We ran r2SCAN on Sr$_{2}$Nb$_{2}$O$_{7}$ (strontium pyroniobate) (Imma) and found that its net magnetic moment μ is 0.00 μ_B/atom.

We ran r2SCAN+rVV10 on Li3B8N9 (Cm) and found that its crystallographic density D$_{x}$ is 2.21 g/cc and its cohesive energy per atom is 6.12 eV/atom.

We ran r2SCAN on the (110) surface of Heusler Pd2ZrAl (Fm-3m) and found that its E$_{surf}$ is 1.50 J m-2.

When NaO$_{6}$Ra$_{3}$Sb (C2/c) is calculated with r2SCAN, the E$_{form}$ is -2.25 eV/atom.

When BaNa$_{2}$SiTe$_{4}$ (I$\bar{4}$2m) is calculated with r2SCAN+rVV10, the theoretical bandgap is 0.90 eV.

When B$_{4}$HgNi$_{4}$ (Pmmn) is calculated with r2SCAN, the E$_{form}$ is -0.13 eV/atom.

We ran r2SCAN on θ-copper dialuminide(112) surface (I4/mcm) and found that its E$_{surf}$ is 1.27 J m-2.

We ran VASP (PBE, half hole) on H–Si–O–Si–F dimers at +0.5% strain and found that its Si 2p XPS shift of the left-hand atom is 1.09 eV and its Si 2p core-level shift of the right atom is 1.90 eV.